Q: What does DFT (r2SCAN) give for Al<sub>19</sub>Ir<sub>6</sub> (C2/m)?
A: The mean atomic volume is 16 Å^3/atom.

Task: estimate the r2SCAN+rVV10 result for the (101) surface plane of Sn<sub>2</sub>BeMgP<sub>4</sub> (I-4).
Answer: E<sub>surf</sub> 0.9 J m-2

Task: estimate the DFT (r2SCAN) result for the (10-13) surface plane of Fe<sub>3</sub>MnNb<sub>2</sub> (P6<sub>3</sub>/mmc).
Answer: E<sub>surf</sub> 2.6 J m-2

Task: estimate the DFT (r2SCAN) result for the (10-11) surface plane of Ir<sub>2</sub>Mg (P6<sub>3</sub>/mmc).
Answer: E<sub>surf</sub> 1.9 J m-2

Q: What does r2SCAN+rVV10 give for molybdenyl nitrate (P2<sub>1</sub>/c)?
A: The mean atomic volume is 13 Å^3/atom.

Task: estimate the DD-r2SCANH with spin-orbit coupling result for AlNa<sub>3</sub>Se<sub>3</sub> (P2<sub>1</sub>/c).
Answer: smallest vertical gap relative to the band gap E<sub>g</sub>, both from DD-r2SCANH 0.14 eV

Q: What does r2SCAN+rVV10 give for Ga<sub>2</sub>Sc<sub>5</sub>Sb (Cmcm)?
A: The net spin moment is 0.0 μB per atom.

Task: estimate the DFT (r2SCAN) result for KTO (Pnma).
Answer: compression modulus 79 GPa
Experimentally, KTaO3 (Pm-3m) has a bulk modulus of 230 GPa.

Task: estimate the the study of a defect in HSE06 (with r2SCAN's lattice and size correction) result for interstitial F in Ag3SbS4 (Pmn21).
Answer: HSE06 acceptor ionisation energy of the defect, measured from the top of the valence band 0.17 eV and deepest defect transition level measured from the nearer of the VBM and CBM (HSE06) 0.17 eV

Q: What does DFT (r2SCAN) give for ScCoSn (Pnma)?
A: The density ρ is 6.64 g/cm3, the energy relative to competing phases is 23 meV atom⁻¹, the cohesive energy (E<sub>coh</sub>) is 4.43 eV atom⁻¹ and the electronic density of states at the Fermi level N(E<sub>F</sub>) is 0.32 per eV per atom.

Q: What does RPA on RPBE's orbitals, for r2SCAN's lowest face give for tetragonal Ni<sub>3</sub>Ta?
A: The surface energy in the random phase approximation is 2.73 J m-2.

Task: estimate the DFT (r2SCAN) result for RuSi15N32 (R-3).
Answer: density ρ 4.51 g/cm3, energy relative to competing phases 421 meV atom⁻¹ and cohesive energy (E<sub>coh</sub>) 5.30 eV atom⁻¹

Q: What does DFT (r2SCAN) give for SrZnO2 (Pnma)?
A: The heat of formation is -2.3 eV atom⁻¹.

Q: What does DFT (r2SCAN) give for Hf3TaN4 (Pm-3m)?
A: The shear elastic modulus is 158 GPa and the elastic modulus is 404 GPa.

Q: What does r2SCAN+rVV10 give for GaSc<sub>4</sub>Te (Pnma) (remark: the magnetic order is undecided)?
A: The highest magnetic moment on any atom is 0.32 μB, the μ<sub>0M</sub> is 0.05 T, the magnitude of the spin polarization at the Fermi level is 6 % and the energetic preference for ferromagnetism over the lowest-lying alternative ordering is -7 meV per magnetic atom.

Q: What does DFT (r2SCAN) give for InEuN (P4/nmm)?
A: The mean atomic volume is 19 Å^3/atom.